Simulation summary

HSE06 predicts that the F_O defect in amorphous InGaZnO4 (parent site O, CN = 4: Ga (1.83 Å), In (2.11, 2.18, 2.27 Å)) (remark: a learned potential made the glass; not checked against measurements; one site in one model) has a V_O filling energy per ½F2 (charge 0 vacant, +1 occupied, εF at the CBM, negative if energy is released) of -4.35 eV and a V_O filling energy per ½F2 (charge +2 vacant, +1 occupied, εF at the CBM, negative if energy is released) of -4.96 eV.

HISS gives the F_O defect in a-In-Ga-O (In/Ga = 3/1) (parent site O, CN = 4: Ga (1.91 Å), In (2.20, 2.21, 2.33 Å)) (remark: a learned potential made the glass; not checked against measurements; one site in one model) a V_O filling energy per ½F2 (charge 0 vacant, +1 occupied, εF at the CBM, negative if energy is released) of -5.04 eV and a V_O filling energy per ½F2 (charge +2 vacant, +1 occupied, εF at the CBM, negative if energy is released) of -4.54 eV.

HISS predicts that substitutional N at the O site in a-InGaZnO with In:Ga:Zn = 1:1:4 (O site with Ga–O = 1.82 Å and Zn–O = 1.89, 1.92 Å before defect formation) (remark: a learned potential made the glass; not checked against measurements, and a related check on crystals missed; one site in one model) has a V_O filling energy per ½N2 (charge 0 vacant, -1 occupied, εF at the CBM, negative if energy is released) of 0.16 eV and a V_O filling energy per ½N2 (charge +2 vacant, -1 occupied, εF at the CBM, negative if energy is released) of -1.28 eV.

r²SCAN predicts that substitutional N at the O site in a-InGaZnO with In:Ga:Zn = 1:2:1 (on a threefold-coordinated O site with Ga (1.82, 1.90 Å) and In (2.20 Å) neighbors in the pristine host) (remark: a learned potential made the glass; not checked against measurements, and a related check on crystals missed; one site in one model) has a V_O filling energy per ½N2 (charge 0 vacant, -1 occupied, εF at the CBM, negative if energy is released) of 0.05 eV and a V_O filling energy per ½N2 (charge +2 vacant, -1 occupied, εF at the CBM, negative if energy is released) of 0.47 eV.

HSE06 predicts that F on O's site in amorphous In-Ga oxide (In:Ga = 1:5) (at an O site originally bonded to Ga at 1.87 Å, Ga at 1.94 Å, In at 2.16 Å) (remark: a learned potential made the glass; not checked against measurements; one site in one model) has a V_O filling energy per ½F2 (charge 0 vacant, +1 occupied, εF at the CBM, negative if energy is released) of -3.99 eV and a V_O filling energy per ½F2 (charge +2 vacant, +1 occupied, εF at the CBM, negative if energy is released) of -4.88 eV.

HSE06 gives F on O's site in amorphous In-Ga-Zn oxide (In:Ga:Zn = 4:1:1) (at an O site originally bonded to Ga at 2.07 Å, In at 2.18 Å, In at 2.19 Å, In at 2.20 Å) (remark: a learned potential made the glass; not checked against measurements; one site in one model) a V_O filling energy per ½F2 (charge +2 vacant, +1 occupied, εF at the CBM, negative if energy is released) of -4.15 eV.

DD-PBE0 predicts that F on O's site in amorphous In-Ga-Zn oxide (In:Ga:Zn = 10:1:1) (at an O site originally bonded to Ga at 1.84 Å, In at 2.04 Å, In at 2.14 Å) (remark: a learned potential made the glass; not checked against measurements; one site in one model) has a V_O filling energy per ½F2 (charge 0 vacant, +1 occupied, εF at the CBM, negative if energy is released) of -3.71 eV and a V_O filling energy per ½F2 (charge +2 vacant, +1 occupied, εF at the CBM, negative if energy is released) of -4.21 eV.

r²SCAN gives the F_O defect in a-Ga-Zn-O (Ga/Zn = 1/1) (on a threefold-coordinated O site with Ga (1.83, 1.84 Å) and Zn (1.98 Å) neighbors in the pristine host) (remark: a learned potential made the glass; not checked against measurements; one site in one model) a V_O filling energy per ½F2 (charge 0 vacant, +1 occupied, εF at the CBM, negative if energy is released) of -4.07 eV and a V_O filling energy per ½F2 (charge +2 vacant, +1 occupied, εF at the CBM, negative if energy is released) of -5.41 eV.

HISS predicts that substitutional F at the O site in a-InGaZnO with In:Ga:Zn = 3:2:1 (at the oxygen site bound to gallium at 1.85 and 1.97 Å and to indium at 2.25 and 2.63 Å prior to defect formation) (remark: a learned potential made the glass; not checked against measurements; one site in one model) has a V_O filling energy per ½F2 (charge 0 vacant, +1 occupied, εF at the CBM, negative if energy is released) of -4.20 eV and a V_O filling energy per ½F2 (charge +2 vacant, +1 occupied, εF at the CBM, negative if energy is released) of -4.51 eV.

HSE06 gives substitutional N at the O site in a-InGaZnO with In:Ga:Zn = 5:1:3 (parent site O, CN = 4: Ga (1.88 Å), In (2.16, 2.18, 2.23 Å)) (remark: a learned potential made the glass; not checked against measurements, and a related check on crystals missed; one site in one model) a V_O filling energy per ½N2 (charge 0 vacant, -1 occupied, εF at the CBM, negative if energy is released) of 1.29 eV and a V_O filling energy per ½N2 (charge +2 vacant, -1 occupied, εF at the CBM, negative if energy is released) of 2.13 eV.

r²SCAN predicts that N on O's site in amorphous In-Ga oxide (In:Ga = 1:1) (at an O site originally bonded to Ga at 1.81 Å, In at 2.05 Å, In at 2.21 Å) (remark: a learned potential made the glass; not checked against measurements, and a related check on crystals missed; one site in one model) has a V_O filling energy per ½N2 (charge 0 vacant, -1 occupied, εF at the CBM, negative if energy is released) of 1.19 eV and a V_O filling energy per ½N2 (charge +2 vacant, -1 occupied, εF at the CBM, negative if energy is released) of 1.45 eV.

DD-PBE0 predicts that Cl on O's site in amorphous In-Ga-Zn oxide (In:Ga:Zn = 5:1:6) (at an O site originally bonded to Zn at 1.90 Å, Zn at 1.93 Å, In at 2.09 Å) (remark: a learned potential made the glass; not checked against measurements; one site in one model; includes a lasting rearrangement of the glass) has a V_O filling energy per ½Cl2 (charge 0 vacant, +1 occupied, εF at the CBM, negative if energy is released) of -1.84 eV and a V_O filling energy per ½Cl2 (charge +2 vacant, +1 occupied, εF at the CBM, negative if energy is released) of -2.17 eV.

DD-PBE0 predicts that the Cl_O defect in a-In-Zn-O (In/Zn = 1/3) (site: O, original first shell: 3 Zn at 1.95/1.98/2.01 Å + 1 In at 2.22 Å) (remark: a learned potential made the glass; not checked against measurements; one site in one model) has a V_O filling energy per ½Cl2 (charge 0 vacant, +1 occupied, εF at the CBM, negative if energy is released) of -1.82 eV and a V_O filling energy per ½Cl2 (charge +2 vacant, +1 occupied, εF at the CBM, negative if energy is released) of -3.39 eV.

DD-PBE0 predicts that substitutional F at the O site in a-InGaZnO with In:Ga:Zn = 3:1:2 (at the oxygen site with four indium nearest neighbours at 2.08, 2.16, 2.20 and 2.28 Å prior to defect formation) (remark: a learned potential made the glass; not checked against measurements; one site in one model) has a V_O filling energy per ½F2 (charge 0 vacant, +1 occupied, εF at the CBM, negative if energy is released) of -3.67 eV and a V_O filling energy per ½F2 (charge +2 vacant, +1 occupied, εF at the CBM, negative if energy is released) of -5.03 eV.

r²SCAN predicts that the Cl_O defect in a-In-Zn-O (In/Zn = 5/1) (averaged over sites) (remark: a learned potential made the glass; not checked against measurements; the sites that gave a value needn't be typical) has a V_O filling energy per ½Cl2 (charge +2 vacant, +1 occupied, εF at the CBM, negative if energy is released) of -1.49 eV and a V_O filling energy per ½Cl2 (charge 0 vacant, +1 occupied, εF at the CBM, negative if energy is released) of -3.09 eV.

HISS gives N on O's site in amorphous In-Ga-Zn oxide (In:Ga:Zn = 2:1:2) (at an O site originally bonded to Ga at 1.78 Å, Ga at 1.91 Å, In at 2.15 Å) (remark: a learned potential made the glass; not checked against measurements, and a related check on crystals missed; one site in one model) a V_O filling energy per ½N2 (charge 0 vacant, -1 occupied, εF at the CBM, negative if energy is released) of 0.80 eV and a V_O filling energy per ½N2 (charge +2 vacant, -1 occupied, εF at the CBM, negative if energy is released) of 0.46 eV.